V5Si (Cmmm) / r2SCAN meta-GGA / elastic constant (C11): 256 GPa / elastic constant (C12): 139 GPa / elastic constant (C13): 156 GPa / elastic constant (C22): 277 GPa / elastic constant (C23): 135 GPa / elastic constant (C33): 258 GPa